Calculated properties

## CoPd4Ni3 [P3m1]
EAM (force field) results
shear modulus (Hill average): 53.14 GPa
Young's modulus (Hill average): 143.7 GPa
elastic constant C11: 244.0 GPa
elastic constant C12: 140.5 GPa
elastic constant C13: 107.6 GPa
elastic constant C33: 255.0 GPa

## tetragonal Cr8Co [I4/mmm, tetragonal]
SevenNet-l3i5 (machine-learned potential) results
shear modulus (Hill average): 72.18 GPa
Young's modulus (Hill average): 194.6 GPa
elastic constant C11: 275.9 GPa
elastic constant C12: 181.1 GPa
elastic constant C13: 183.3 GPa
elastic constant C33: 268.3 GPa

## tetragonal Mg2HgZnS4 [I-42m, tetragonal]
PET-OMat-S (machine-learned potential) results
shear modulus (Hill average): 21.34 GPa
Young's modulus (Hill average): 56.88 GPa
elastic constant C11: 74.97 GPa
elastic constant C12: 49.15 GPa
elastic constant C13: 47.79 GPa
elastic constant C33: 70.98 GPa

## Mg3ZnSi4N8 [C2]
PET-OMat-S+D3(BJ) (machine-learned potential) results
shear modulus (Hill average): 104.7 GPa
Young's modulus (Hill average): 263.5 GPa
highest zone-centre vibration of the computed cell: 924.2 cm⁻¹
energy of mixing from ZnSiN2 and MgSiN2 in the I-42d structure: -1.660 meV/atom
Poisson's ratio (Hill average): 0.258
longitudinal speed of sound in a polycrystal: 9.457 km/s

## Sr2LaTaO6 [C2/m]
MACE-MPA-0+D3(BJ) (machine-learned potential) results
shear modulus (Hill average): 46.23 GPa
Young's modulus (Hill average): 123.5 GPa
highest zone-centre vibration of the computed cell: 743.4 cm⁻¹
Poisson's ratio (Hill average): 0.336
longitudinal speed of sound in a polycrystal: 5.397 km/s
transverse speed of sound in a polycrystal: 2.680 km/s

## hexagonal NaLiO2 [P6_3/mmc, hexagonal]
SevenNet-0 (machine-learned potential) results
shear modulus (Hill average): 24.03 GPa
Young's modulus (Hill average): 61.32 GPa
elastic constant C11: 90.23 GPa
elastic constant C12: 32.49 GPa
elastic constant C13: 26.12 GPa
elastic constant C33: 66.61 GPa

## trigonal ZrTi2Pt9 [P-3m1, trigonal]
EAM (force field) results
shear modulus (Hill average): 30.14 GPa
Young's modulus (Hill average): 85.82 GPa
highest zone-centre vibration of the computed cell: 230.9 cm⁻¹
energy of mixing from TiPt3 and ZrPt3 in the Pm-3m structure: -2.601 meV/atom
Poisson's ratio (Hill average): 0.423
longitudinal speed of sound in a polycrystal: 3.687 km/s

## hexagonal V2Fe3Si [P6_3/mmc, hexagonal]
MACE-MPA-0 (machine-learned potential) results
shear modulus (Hill average): 80.12 GPa
Young's modulus (Hill average): 211.0 GPa
elastic constant C11: 348.9 GPa
elastic constant C12: 137.8 GPa
elastic constant C13: 112.7 GPa
elastic constant C33: 308.1 GPa

## tetragonal Zr4WZn3 [P4/mmm, tetragonal]
MACE-MPA-0 (machine-learned potential) results
shear modulus (Hill average): 55.28 GPa
Young's modulus (Hill average): 143.0 GPa
elastic constant C11: 188.1 GPa
elastic constant C12: 104.1 GPa
elastic constant C13: 83.00 GPa
elastic constant C33: 141.9 GPa

## rhombohedral LaIr2PdAl4 [R-3m, rhombohedral]
PET-OMAD-S (machine-learned potential) results
shear modulus (Hill average): 59.22 GPa
Young's modulus (Hill average): 151.8 GPa
elastic constant C11: 241.3 GPa
elastic constant C12: 93.83 GPa
elastic constant C13: 66.20 GPa
elastic constant C33: 148.7 GPa

## orthorhombic CoPtSn8 [C222, orthorhombic]
MACE-MPA-0 (machine-learned potential) results
shear modulus (Hill average): 23.90 GPa
Young's modulus (Hill average): 63.62 GPa
highest zone-centre vibration of the computed cell: 183.5 cm⁻¹
energy of mixing from PtSn4 and CoSn4 in the Ccce structure: -1.808 meV/atom
Poisson's ratio (Hill average): 0.331
longitudinal speed of sound in a polycrystal: 3.334 km/s

## tetragonal Cr4Ru [I4/m, tetragonal]
MACE-MPA-0 (machine-learned potential) results
shear modulus (Hill average): 104.4 GPa
Young's modulus (Hill average): 268.2 GPa
elastic constant C11: 344.9 GPa
elastic constant C12: 144.5 GPa
elastic constant C13: 132.6 GPa
elastic constant C33: 363.8 GPa

## CaMg3Ti4O12 [Pm]
rigid-ion Morse (force field) results
shear modulus (Hill average): 102.3 GPa
Young's modulus (Hill average): 258.6 GPa
highest zone-centre vibration of the computed cell: 841.5 cm⁻¹
Poisson's ratio (Hill average): 0.264
longitudinal speed of sound in a polycrystal: 8.976 km/s
transverse speed of sound in a polycrystal: 5.087 km/s

## tetragonal Mg3ScNi4 [P4/mmm, tetragonal]
MACE-MPA-0 (machine-learned potential) results
shear modulus (Hill average): 39.10 GPa
Young's modulus (Hill average): 102.1 GPa
elastic constant C11: 118.1 GPa
elastic constant C12: 78.63 GPa
elastic constant C13: 69.49 GPa
elastic constant C33: 116.3 GPa

## rhombohedral YMn3Al3GaO12 [R-3, rhombohedral]
hybrid DFT (HSE06) results
remark: not the ground state
shear modulus (Hill average): 138.4 GPa
Young's modulus (Hill average): 345.9 GPa
largest spin moment on one atom: 3.519 μB
energy of mixing from YMn3Al4O12 and YMn3Ga4O12 in the Im-3 structure: 3.146 meV/atom
Poisson's ratio (Hill average): 0.249
longitudinal speed of sound in a polycrystal: 8.848 km/s

## cubic CrIr3 [Pm-3m, cubic]
MACE-MPA-0 (machine-learned potential) results
shear modulus (Hill average): 231.0 GPa
Young's modulus (Hill average): 566.0 GPa
elastic constant C11: 602.5 GPa
elastic constant C12: 213.8 GPa
elastic constant C44: 259.2 GPa
Poisson's ratio (Hill average): 0.225

## Sr3Pd3Ga2Sn [Amm2]
PET-OMAD-S (machine-learned potential) results
shear modulus (Hill average): 23.79 GPa
Young's modulus (Hill average): 63.26 GPa
highest zone-centre vibration of the computed cell: 169.3 cm⁻¹
energy of mixing from SrPdGa and SrPdSn in the P-62m structure: 7.215 meV/atom
Poisson's ratio (Hill average): 0.330
longitudinal speed of sound in a polycrystal: 3.660 km/s

## orthorhombic W3Mo3Al2 [Pmm2, orthorhombic]
PET-OMAD-S (machine-learned potential) results
shear modulus (Hill average): 132.7 GPa
Young's modulus (Hill average): 335.8 GPa
Poisson's ratio (Hill average): 0.266
longitudinal speed of sound in a polycrystal: 5.806 km/s
transverse speed of sound in a polycrystal: 3.281 km/s
elastic Debye temperature: 440.1 K

## trigonal SrMgAl3Si [P3m1, trigonal]
PET-MAD-S 1.6 (machine-learned potential) results
shear modulus (Hill average): 28.32 GPa
Young's modulus (Hill average): 70.55 GPa
highest zone-centre vibration of the computed cell: 325.6 cm⁻¹
energy of mixing from SrMgSi4 and SrMgAl4 in the P6/mmm structure: -31.52 meV/atom
Poisson's ratio (Hill average): 0.246
longitudinal speed of sound in a polycrystal: 5.430 km/s

## MnFe2ZnN [P4/mmm]
PET-OMat-S (machine-learned potential) results
shear modulus (Hill average): 60.21 GPa
Young's modulus (Hill average): 149.7 GPa
elastic constant C11: 218.2 GPa
elastic constant C12: 63.67 GPa
elastic constant C13: 41.16 GPa
elastic constant C33: 160.2 GPa

## Bi2Te2O7 [C2/m]
DFT (PBEsol) results
shear modulus (Hill average): 23.84 GPa
Young's modulus (Hill average): 58.87 GPa
Poisson's ratio (Hill average): 0.235
longitudinal speed of sound in a polycrystal: 3.057 km/s
transverse speed of sound in a polycrystal: 1.800 km/s
elastic Debye temperature: 235.2 K

## orthorhombic ZrPt4HgAu3 [Fmm2, orthorhombic]
MACE-MPA-0 (machine-learned potential) results
shear modulus (Hill average): 41.74 GPa
Young's modulus (Hill average): 116.4 GPa
highest zone-centre vibration of the computed cell: 170.6 cm⁻¹
Poisson's ratio (Hill average): 0.395
longitudinal speed of sound in a polycrystal: 3.682 km/s
transverse speed of sound in a polycrystal: 1.535 km/s

## orthorhombic Cs2AlH3F2 [Amm2, orthorhombic]
DFT (PBEsol) results
shear modulus (Hill average): 14.31 GPa
Young's modulus (Hill average): 35.30 GPa
highest zone-centre vibration of the computed cell: 1484 cm⁻¹
energy of mixing from Cs2AlF5 and Cs2AlH5 in the P4/mmm structure: 24.17 meV/atom
Poisson's ratio (Hill average): 0.234
longitudinal speed of sound in a polycrystal: 3.428 km/s

## monoclinic InAl2GaAs2Sb2 [Cm, monoclinic]
PET-OMat-S (machine-learned potential) results
shear modulus (Hill average): 28.21 GPa
Young's modulus (Hill average): 71.32 GPa
highest zone-centre vibration of the computed cell: 317.4 cm⁻¹
energy of mixing from InAl3As2Sb2 and InGa3As2Sb2 in the Cm structure: -7.857 meV/atom
Poisson's ratio (Hill average): 0.264
Vickers hardness (empirical estimate): 4.260 GPa

## rhombohedral PtAg2Cu4 [R3m, rhombohedral]
EAM (force field) results
shear modulus (Hill average): 36.85 GPa
Young's modulus (Hill average): 100.5 GPa
elastic constant C11: 186.5 GPa
elastic constant C12: 98.91 GPa
elastic constant C13: 81.17 GPa
elastic constant C33: 209.2 GPa

## orthorhombic CsCaHClF [Pmmm, orthorhombic]
DFT (PBEsol) results
shear modulus (Hill average): 18.62 GPa
Young's modulus (Hill average): 46.71 GPa
Poisson's ratio (Hill average): 0.255
longitudinal speed of sound in a polycrystal: 4.172 km/s
transverse speed of sound in a polycrystal: 2.394 km/s
elastic Debye temperature: 277.0 K

## rhombohedral Co2Pd2Ni [R3m, rhombohedral]
EAM (force field) results
shear modulus (Hill average): 56.88 GPa
Young's modulus (Hill average): 153.5 GPa
elastic constant C11: 266.2 GPa
elastic constant C12: 132.5 GPa
elastic constant C13: 113.3 GPa
elastic constant C33: 277.0 GPa

## orthorhombic CsKS2 [Imm2, orthorhombic]
DFT (r2SCAN) results
shear modulus (Hill average): 3.83 GPa
Young's modulus (Hill average): 10.49 GPa
Poisson's ratio (Hill average): 0.370
longitudinal speed of sound in a polycrystal: 2.714 km/s
transverse speed of sound in a polycrystal: 1.232 km/s
elastic Debye temperature: 122.1 K

## tetragonal WPd8 [I4/mmm, tetragonal]
SevenNet-0 (machine-learned potential) results
shear modulus (Hill average): 46.85 GPa
Young's modulus (Hill average): 128.9 GPa
elastic constant C11: 256.2 GPa
elastic constant C12: 110.8 GPa
elastic constant C13: 154.6 GPa
elastic constant C33: 205.6 GPa

## orthorhombic Ti3Pt3Ge2Si [Imm2, orthorhombic]
MACE-MPA-0 (machine-learned potential) results
shear modulus (Hill average): 57.11 GPa
Young's modulus (Hill average): 153.7 GPa
Poisson's ratio (Hill average): 0.346
longitudinal speed of sound in a polycrystal: 5.074 km/s
transverse speed of sound in a polycrystal: 2.463 km/s
elastic Debye temperature: 316.3 K

## tetragonal AgCuAlInTe4 [I-4, tetragonal]
PET-OMat-S (machine-learned potential) results
shear modulus (Hill average): 16.73 GPa
Young's modulus (Hill average): 44.43 GPa
energy of mixing from AgCuAl2Te4 and AgCuIn2Te4 in the I-42m structure: -3.181 meV/atom
Poisson's ratio (Hill average): 0.328
longitudinal speed of sound in a polycrystal: 3.458 km/s
transverse speed of sound in a polycrystal: 1.749 km/s

## Sc3ZnN [Imma]
DFT (PBEsol) results
shear modulus (Hill average): 73.27 GPa
Young's modulus (Hill average): 180.4 GPa
Poisson's ratio (Hill average): 0.231